First-principles data

At the r2SCAN level, Ti2TaMo3 (space group P2/m) shows an electron-phonon interaction constant lambda of 0.794 and a 300 K electron mean free path of 3.338 nm.
According to HSE06, NiAs$_2$ (nickel diarsenide) (space group Pnnm, #58) (lattice fixed to that of NiP$_2$) has an electronic DOS in a window of about ±0.2 eV centered on the Fermi energy of 0.205 states/eV per atom.
At the r2SCAN level, Rb$_2$Cs$_2$IBr$_3$ (space group Cm, #8) shows a mean electronic dielectric constant ε$_∞$ of 2.503 and a long-wavelength index of refraction (isotropic average) of 1.582.
At the optB88-vdW level, Pd$_2$NiNb$_3$Ti$_6$ (space group Cmmm, #65) shows a calculated E$_g$ of 0.00 eV.
At the SevenNet-l3i5 (machine-learned potential) level, Nb$_2$HfC$_3$ (space group P$\bar{3}$m1, #164) shows a c$_{44}$ of 190.9 GPa, a Poisson's ratio (Voigt–Reuss–Hill average) of 0.246, an isotropic aggregate V$_P$ of 7.239 km/s, an aggregate shear-wave velocity V$_S$ of 4.200 km/s and a θ$_D$ from elastic constants of 609.6 K.
According to r2SCAN+rVV10, Al$_3$GaN$_3$As (space group P3m1, #156) has a volume of 13.6 Å³/atom.
At the AM05 level, Ga$_2$V$_2$Y (space group I4/mmm, #139) shows a volume of 17.0 Å³/atom.
At the PBEsol level, YIrCoSi2 (space group I-4m2) shows an electrical resistivity at 300 K of 18.4 μΩ·cm.